According to r2SCAN, O at a vacancy of Au near Au on Al's site in AuAl (P2$_1$/m) (replacing one 2e Al atom whose nearest neighbor is Au at 2.59 Å, cell with β = 92°) (remark: not checked against measurements) has a formation energy relative to that of interstitial O next to a vacancy of Al, vacancy on the 2e Al site whose nearest neighbor is Au at 2.59 Å of -1.17 eV.